Simulation summary

surface step Ru(acac)3* → Ru(CH3C(O)CHC(CH2)O)(acac)2* + H* on a slab of Ru(0001) carrying 13.2 preadsorbed Al atoms per nm², 1.59 nm² cell, acac: acetylacetonate by RPBE//rev-vdW-DF2 (remark: the surface itself rearranges; the search may have missed a lower arrangement of the layer; the reactant is unbound in this method, so this means little) → E_TS − E_IS, with the adsorbed reactant as initial state 0.86 eV
reaction Ir(EtCp)(cod)* → Ir(EtCp)* + cod* on Ir(211) precovered with 7.7 CO per nm², 1.82 nm² cell, cod: 1,5-cyclooctadiene by optB88-vdW//rev-vdW-DF2 (remark: the same calculation in rev-vdW-DF2 missed its lab check on clean surfaces' barriers; the path may rise further; only an estimate, as no saddle converged) → E_TS − E_IS, with the adsorbed reactant as initial state 3.41 eV, transition-state level on the energy profile, with the gas-phase reactant as zero 1.34 eV
decomposition of adsorbed cyclic CCH2CHCHCHCHCH2CH into adsorbed cyclic CCCH2CHCHCHCHCH2 plus adsorbed H on θ-CuAl2(101) with Al/Cu termination by rev-vdW-DF2 (remark: this method missed its lab check; the surface itself rearranges) → E_TS − E_IS, with the adsorbed reactant as initial state 1.43 eV
the reaction AlClI* → AlI* + Cl* on Al-terminated D023-ZrAl3(110) by optB88-vdW//rev-vdW-DF2 (remark: the same calculation in rev-vdW-DF2 missed its lab check) → E_TS − E_IS, with the adsorbed reactant as initial state 0.31 eV
bond-breaking step CH3CH2I* → C2H5* + iodine adatom on rhodium (111) with a preadsorbed CH2CHCH2 density of 3.0 nm⁻², 1.01 nm² cell by r2SCAN+rVV10//rev-vdW-DF2 (remark: the same calculation in rev-vdW-DF2 missed its lab check on clean surfaces' barriers; the slab's lower magnetic state isn't used) → E_TS − E_IS, with the adsorbed reactant as initial state 0.42 eV, activation barrier for the back reaction starting from separately adsorbed products 2.02 eV, coverage-induced shift of the transition-state energy from its clean-surface value, both relative to the gas phase 0.42 eV
elementary step Co(CO)3(NO)* → Co(CO)3* + NO* on CoAl(110) (Al/Co termination) precovered with 4.4 CO per nm², 0.91 nm² cell by RPBE//rev-vdW-DF2 (remark: the saddle has no imaginary mode on a rigid slab) → E_TS − E_IS, with the adsorbed reactant as initial state 0.43 eV, transition-state level on the energy profile, with the gas-phase reactant as zero -0.10 eV
SiH3–Cl bond-breaking step SiH3Cl* → SiH3* + Cl* on Si-terminated t-MoSi2(112) with 1.8 C6H6 nm⁻² preadsorbed, 1.65 nm² cell by optB88-vdW//rev-vdW-DF2 (remark: the same calculation in rev-vdW-DF2 missed its lab check on clean surfaces' barriers) → E_TS − E_IS, with the adsorbed reactant as initial state 0.70 eV, transition-state level on the energy profile, with the gas-phase reactant as zero 0.17 eV
the reaction Al(N(CH3)2)F2* → Al(N(CH3)2)F* + F* on Al-terminated Ni2Al3(10-11) by RPBE//rev-vdW-DF2 → E_TS − E_IS, with the adsorbed reactant as initial state 0.50 eV, transition-state level on the energy profile, with the gas-phase reactant as zero -1.45 eV
elementary step CH3O* + * → HCHO* + H* on Mo5Si3(110) with Si termination by optB88-vdW//rev-vdW-DF2 (remark: the same calculation in rev-vdW-DF2 missed its lab check) → E_TS − E_IS, with the adsorbed reactant as initial state 1.58 eV
elementary step AlH(CH3)2* → Al(CH3)2* + H* on IrAl(110) (Al/Ir termination, CH2CHCH2 precoverage 2.9 nm⁻²), 1.02 nm² cell by optB88-vdW//rev-vdW-DF2 (remark: the same calculation in rev-vdW-DF2 missed its lab check on clean surfaces' barriers; an earlier saddle may be higher) → E_TS − E_IS, with the adsorbed reactant as initial state 1.21 eV, activation barrier for the back reaction starting from separately adsorbed products 1.27 eV, transition-state level on the energy profile, with the gas-phase reactant as zero -1.60 eV
CH2C(CH)N* → CHC(CH)N* + H* on Co/Si-terminated CoSi2(110) by optB88-vdW//rev-vdW-DF2 (remark: the same calculation in rev-vdW-DF2 missed its lab check) → E_TS − E_IS, with the adsorbed reactant as initial state 0.66 eV
CH3N(CH)CH3* → CH3N(CH)CH2* + H* on Al/Ru-terminated RuAl(110) by RPBE//rev-vdW-DF2 → E_TS − E_IS, with the adsorbed reactant as initial state 0.54 eV